Calculated properties

Q: What does DFT-PBEsol give for the jump of one solute Ti atom into a neighboring Mo vacancy in Mo in Im-3m (2.73 Å jump with fractional vector 0.5, 0.5, 0.5) (remark: not checked against measurements)?
A: The saddle-point energy relative to the initial state is 1.13 eV.

Task: estimate the ωB97M-V//r²SCAN+rVV10 result for AlMe2Cl adsorbed on AlN(10-10), with one OH on each top Al and one H on each top N (molecular adsorption, coverage 1.08 nm⁻²) (remark: not checked against measurements; counts from the monomer, though the vapour can be largely dimers; the surface is metastable, as it has a lower form).
Answer: adsorption energy, negative when adsorption is favourable -1.77 eV

Task: estimate the transition-state theory on r²SCAN+rVV10 result for the reaction C4H12NOSi* + H2O → C4H13NOSi + OH* at a full inhibitor layer of bis(dimethylamino)dimethylsilane (bound by SiMe2(NMe2)2 + H* → SiC4H12N* + C2H7N; 2.0 per nm²) on a-TiO2 slab with 4.1 surface OH per nm² (supercell area 1.46 nm², p_gas = 10 Pa) (remark: this method missed its lab check on layers' densities and losses; a higher saddle may lie on the way; one patch of a glass that a learned potential made; the loss may only thin the layer).
Answer: log10 of the net turnover frequency in s⁻¹ at 150 °C, neglecting competing reactions -4.1, log10 of the net turnover frequency in s⁻¹ at 250 °C, neglecting competing reactions -3.0, log10 of the net turnover frequency in s⁻¹ at 350 °C, neglecting competing reactions -2.5 and log10 of the net turnover frequency in s⁻¹ at 450 °C, neglecting competing reactions -2.1

Task: estimate the r²SCAN+rVV10 result for the band of the rock of SiH3 bonded to Ge (2 modes per cell) at the reacting site after the step SiH4(g) → SiH3* + H* (at two bonded surface atoms (bare Ge and bare Ge)) on otherwise hydrogen-covered silicon (110) face (1.3 nm² surface cell) (remark: the product may have lower forms).
Answer: ω_harm (lowest mode of the band) 515 1/cm and ω_harm (highest mode of the band) 523 1/cm

Task: estimate the LC-ωPBE-D3(BJ)/SMD//B3LYP-D4 result for Si-Si scission by NH2O⁻(aq) (Si model cluster: Si(SiH3)2(OH)-SiH3) (3 added explicit waters, c(etchant) = 1 mol/L, along the associative path) (remark: this method missed its lab check; the change with temperature is unreliable).
Answer: log10 of the Eyring rate constant per bond (s⁻¹) at 80 °C and 1 M etchant 4.6

Q: What does ωB97X-D3(BJ) give for gaseous CoBr(CO)3⁻ (doublet, anion of: bromotricarbonylcobalt)?
A: The R_Co–Br is 2.424 Å, the minimum center–ligand bond length r(Co–C) is 1.795 Å, the largest Co–C separation between centre and ligand is 1.817 Å, the angle between the Co–Br and Co–C bonds is 112 degrees, the smallest ∠(C–Co–C) is 100 degrees and the ∠(C–Co–C)_max is 119 degrees.

Q: What does ωB97M-V//ωB97X-D3(BJ) give for the electron-attachment-induced fragmentation of vapor-phase RhH(PF3)2 into Rh(PF3)2⁻ and neutral H (remark: not checked against measurements)?
A: The reaction threshold energy from thermochemistry at 0 K is 0.37 eV.

Q: What does DFT-r2SCAN give for Ga on Zr's site next to a vacancy of O in monoclinic ZrO2 in P21/c (charge +1, on the O site with 3 Zr at 2.05 to 2.16 Å)?
A: The Q_O (Bader, single atom at r = 1.6 Å from the defect centre) is -1.37 e, the Q_O (Bader, single atom at r = 1.8 Å from the defect centre) is -1.31 e, the Q_O (Bader, single atom at r = 2.1 Å from the defect centre) is -1.31 e, the Q_O (Bader, single atom at r = 2.6 Å from the defect centre) is -1.32 e, the Q_Zr (Bader, single atom at r = 2.7 Å from the defect centre) is 2.62 e and the Q_Zr (Bader, single atom at r = 2.8 Å from the defect centre) is 2.63 e.

Task: estimate the PBEsol on r²SCAN+rVV10 geometries result for a shorted FeCAP made of (111)-oriented Pca21 Hf0.5Zr0.5O2 and Ru(0001) electrodes (6 cation planes thick, ordered alloy, hcp Ru strained to fit the film, abrupt single-domain model, polarization counted from cubic fluorite, with La in place of all the outermost cations and 1/2 O removed for each outermost cation at its top interface, polarized toward the top interface) (remark: the same calculation in HSE06 missed its lab check).
Answer: Schottky barrier for electrons ΦBn (P away from the contact) 1.50 eV, electron barrier Φe at the interface with positive bound polarization charge 1.94 eV, depth of the valence-band maximum below the electrode Fermi level (P away from the interface) 2.45 eV and EF − EV at the interface that the polarisation points towards 2.01 eV

Q: What does r²SCAN with HSE06 band edges give for a Cd-for-Ta substitution in B-Ta2O5?
A: The ZPL (e⁻ capture at q = +1) is 3.07 eV, the reorganization energy for electron capture by the q = +1 defect is 2.74 eV, the average phonon energy for electron capture in charge state +1 is 29 meV, the lower limit on the Huang–Rhys factor for electron capture by a center of charge +1 is 93.3 and the classical electron capture barrier for charge state +1 is 0.01 eV.

Task: estimate the DFT-PBEsol result for Dy-doped wurtzite GaN with Dy on 16.7% of cation sites (σ = 0, monodomain, single SQS configuration, Ga40Dy8N48) (remark: not checked against measurements).
Answer: elastic constant C11 274 GPa, elastic constant C12 126 GPa, elastic constant C13 109 GPa, elastic constant C33 271 GPa and elastic constant C44 72 GPa

Task: estimate the ωB97M-V/SMD//B3LYP-D4 result for the HBr + Al(OH)2(SbH2)(H2O) reaction yielding AlBr(OH)2(H2O) + SbH3 in water (purely implicit solvation in pure water, undissociated molecules at 1 M) (remark: checked against only a few measurements).
Answer: ΔG_rxn at 25 °C -123.7 kJ/mol and change in electronic energy on reaction -123.0 kJ/mol